DFT results

- YLF (YLF): PET-MAD-S 1.6+D3(BJ) (machine-learned potential) formation energy from the elements -4.1 eV atom⁻¹
- AlCo$_{2}$Mo (No. 225): PET-OMat-S (machine-learned potential) formation energy from the elements -0.2 eV atom⁻¹
- Al$_{4}$Pt$_{5}$Cu$_{3}$Ru$_{2}$ (No. 38): MACE-MPA-0 (machine-learned potential) formation energy from the elements -0.3 eV atom⁻¹
- Mo$_{4}$NbSSe$_{9}$ (No. 8): r2SCAN meta-GGA (remark: doubtful: it includes the strain energy of another functional's geometry) formation energy from the elements -0.8 eV atom⁻¹
- SrTe$_{3}$ (No. 113): vdW-DF3-opt1 (remark: doubtful: it includes the strain energy of another functional's geometry) formation energy from the elements -0.9 eV atom⁻¹
- Ir12Ni3Ru (Immm): PET-OMat-S (machine-learned potential) formation energy from the elements 0.0 eV atom⁻¹
- Ni5SiSe2 (I4/mmm), sheet, 1 layer: HSE06+D3(BJ) (remark: doubtful: it includes the strain energy of another functional's geometry) formation energy from the elements -0.3 eV atom⁻¹
- Ga$_{4}$InP$_{5}$ (No. 160): HSE06 hybrid DFT formation energy from the elements -0.5 eV atom⁻¹
- ZrHfN$_{2}$ (No. 187): r2SCAN meta-GGA formation energy from the elements -1.9 eV atom⁻¹
- Fe$_{4}$SeS$_{5}$ (No. 5): r2SCAN meta-GGA formation energy from the elements -0.3 eV atom⁻¹
- CuMgBa (No. 129): r2SCAN meta-GGA formation energy from the elements 0.0 eV atom⁻¹
- Pt$_{5}$Mo (No. 189): GGA-PBEsol formation energy from the elements -0.2 eV atom⁻¹